DFT results

| compound | symmetry | system | functional | remark | surface energy [J/m2] | expt. |
|---|---|---|---|---|---|---|
| Zn5Se2Te3 | #160 | (11-20) surface, thickness t = 4.3 Å | WC | doubtful: it includes the strain energy of another functional's geometry | 0.3 | - |
| NiAgAl2 | #160 | (11-20) surface, thickness t = 5.7 Å | r²SCAN | doubtful: it includes the strain energy of another functional's geometry | 1.2 | - |
| rock-salt indium nitride | - | (001) surface, thickness t = 11.8 Å | PBE+D3 | doubtful: it includes the strain energy of another functional's geometry | 1.2 | - |
| CaGe | #63 | (001) surface, thickness t = 11.8 Å | SevenNet-0 (machine-learned potential) | - | 0.7 | - |
| Ca3Cu2O4Cl2 | #139 | (101) surface, thickness t = 3.8 Å | GGA-PBEsol | doubtful: it includes the strain energy of another functional's geometry | 1.0 | - |
| LiSi2N3 | #36 | (110) surface, thickness t = 13.7 Å | r²SCAN | doubtful: it includes the strain energy of another functional's geometry | 1.9 | - |
| anatase-type zirconia | - | (001) surface, thickness t = 8.0 Å | rigid-ion Morse (force field) | - | 1.7 | ZrO2 (monoclinic, P21/c): mean surface energy = 3.4 J/m² (surface enthalpy, anhydrous surface, averaged over facets, calorimetry on nanoparticles) |
| CuBiTeSe | #26 | (010) surface, thickness t = 8.7 Å | PW91 | doubtful: it includes the strain energy of another functional's geometry | 0.1 | - |
| KScO2 | #166 | (11-20) surface, thickness t = 4.8 Å | LDA | - | 1.5 | - |
| orthorhombic barium iodide | #62 | (001) surface, thickness t = 21.7 Å | SevenNet-0+D3(BJ) (machine-learned potential) | - | 0.2 | - |
| Rh2SiGe | #26 | (010) surface, thickness t = 6.4 Å | r²SCAN | - | 2.3 | - |
| hexagonal close-packed palladium | - | (10-10) surface, thickness t = 19.2 Å | GGA-PBE | - | 1.3 | Pd (fcc, Fm-3m): mean surface energy = 2.1 J/m² |
| Hf2Au | #139 | (110) surface, thickness t = 11.3 Å | GGA-PBE | doubtful: it includes the strain energy of another functional's geometry | 1.9 | - |
| Ga4AsSb3 | #8 | (010) surface, thickness t = 10.6 Å | r²SCAN | - | 0.6 | - |
| Nb2AsP | #44 | (010) surface, thickness t = 5.1 Å | LDA | doubtful: it includes the strain energy of another functional's geometry | 2.9 | - |
| tetragonal stannous fluoride | - | (001) surface, thickness t = 10.3 Å | GGA-PBEsol | - | 0.2 | - |
| TiWNi2 | P4/mmm | (110) surface, 5.6 Å film | GGA-PBE | doubtful: it includes the strain energy of another functional's geometry | 2.6 | - |
| C16 Zr2Ni | I4/mcm | (101) surface, 4.1 Å film | GGA-PBE | - | 1.7 | - |
| strontium hydride bromide (SrHBr) | #129 | (100) surface, thickness t = 12.5 Å | GGA-PBE | doubtful: it includes the strain energy of another functional's geometry | 0.4 | - |
| W2MoGeSi5 | #8 | (010) surface, thickness t = 4.6 Å | r²SCAN | - | 2.2 | - |
| Ti3MoN2 | #44 | (100) surface, thickness t = 8.2 Å | LDA | - | 2.3 | - |
| B2 AlRu | Pm-3m | (110) surface, 6.4 Å film | r²SCAN | doubtful: it includes the strain energy of another functional's geometry | 2.4 | - |
| tetragonal tungsten disilicide | #139 | (001) surface, thickness t = 15.6 Å | revPBE | doubtful: it includes the strain energy of another functional's geometry | 2.4 | - |
| HfZrC2 | #166 | (10-10) surface, thickness t = 5.7 Å | GGA-PBE | - | 3.7 | - |